Formula, Symmetry, Theory, Result, experiment
CsRb2Ga6Ge7As4, F-43m, r²SCAN+rVV10, total magnetic moment per atom 0.00 Bohr magnetons per atom, -
cubic Hg4Ag3Sc(3 1 0) surface, "Im-3m, cubic", r²SCAN, γ_surf 0.69 J m⁻², -
tetragonal Ta16Ca7TeO48, "I-42m, tetragonal", r²SCANh, formation enthalpy -3.12 eV atom⁻¹, -
trigonal Sc6B8NF, "P3m1, trigonal", r²SCAN, shear elastic modulus 146 GPa; Young's modulus 342 GPa, -
monoclinic Al2Mg25O28, "C2/m, monoclinic", r²SCAN, atomic volume 9.3 Å3/atom, -
3BS (Pb4O8SH2), -, r²SCAN+rVV10, calculated density 7.23 g/cm^3; energy above the lowest-energy combination of other phases -10 meV/atom; cohesive energy E_c 4.26 eV atom⁻¹, "density = 7.065 g/cm³ (kennygayite, triclinic, calculated from X-ray cell)"
orthorhombic Ir2Ta(0 1 3) surface, "Pnma, orthorhombic", r²SCAN, γ_surf 2.54 J m⁻², -
trigonal ScTe, "P-3m1, trigonal", r²SCAN+rVV10, bulk modulus 70 GPa, -